DFT results

SiH3N(CH3)2 adsorbed on Si-terminated CoSi2(111) precovered with 3.4 acac per nm², 1.49 nm² cell, acac: acetylacetonate; r2SCAN+rVV10//rev-vdW-DF2 (remark: the same calculation in rev-vdW-DF2 missed its lab check on clean surfaces; the surface itself rearranges; the layer rearranges into a lower form than its reference; an adsorbed state may be short-lived; it may split as it lands; the layer has a lower arrangement that the search missed); chemisorption or physisorption energy (negative if bound) -0.35 eV
Hf(NMe2)4 adsorbed on Ge(100)-(2×1), with one SH and one H on each dimer, and every SH on the same side of the row, coverage 0.78 per nm², reacted: HfC8H25N4 (with H from the surface, on S); RPBE-D3//r2SCAN+rVV10 (remark: not checked against measurements; other products may be lower); energy of reactive adsorption from the gas phase, negative for exothermic adsorption -1.44 eV